Calculated properties

formula	space group	functional	electron-phonon coupling constant λ	electrons' mean free path at 300 K [nm]
orthorhombic AgAl$_{7}$	Cmmm, orthorhombic	r²SCAN	0.417	15.11